TASK run on nitrogen on the oxygen site near the interface of a-Al2O3 on a-InGaZnO4, site in the amorphous InGaZnO4 film, 1.8 Å off interface 2, bonds to 2 indium and 2 zinc (remark: one site in one model; a metastable level in HSE06; the glass itself may hold the carrier; includes a wider rearrangement of the stack; not converged with the cell's size; the same calculation in HSE06 missed its lab check) finished: Et − Ev (+2/+1), a-InGaZnO4 = 0.74 eV
HISS run on C on O's site with added H near the interface of amorphous SiO2 on amorphous InGaZnO4 (model 2), 3.4 Å into the amorphous InGaZnO4 from interface 2 (remark: one site in one model; a metastable level in HSE06; the glass itself may hold the carrier; the passivant doesn't stay bonded at the defect; includes a wider rearrangement of the stack; an unsure charge correction; its depth differs with its charge; the same calculation in HSE06 missed its lab check) finished: Et − Ev (+7/+5), a-InGaZnO4 = 2.99 eV, Et − Ev (+5/+3), a-InGaZnO4 = 3.40 eV
HSE06 hybrid DFT run on near-interfacial V_O defect containing 2 added H atoms, a-HfO2 on a-InGaZnO4, 2.0 Å deep in a-InGaZnO4, measured from interface 2 (remark: one site in one model; a metastable level; the glass itself may hold the carrier; the passivant doesn't stay bonded at the defect; this method missed its lab check) finished: Et − Ev (+3/+2), a-InGaZnO4 = 2.24 eV